CdHg4SSe4 (Imm2), (100) surface, 8.6 Å film; mBEEF; calculated energy band gap 0.93 eV
La$_3$Ba, (11$\bar{2}$0)-oriented slab, approximately 11 Å thick; DFT (PBEsol); lattice constant a 6.452 angstrom; lattice constant b 12.61 angstrom; average nearest-neighbor distance 3.551 angstrom; distance between the outermost atomic planes 10.92 angstrom
W$_2$S$_3$Te (C2/m), 2D form, 2 monolayers; HSE06+D3(BJ); ionisation energy 4.62 eV
AlCr$_3$ (Pm$\bar{3}$n), lead substitutional on aluminum, 1 of 8 replaced; BLYP; N(E) within ~0.4 eV of E$_F$ 0.730 states/eV per atom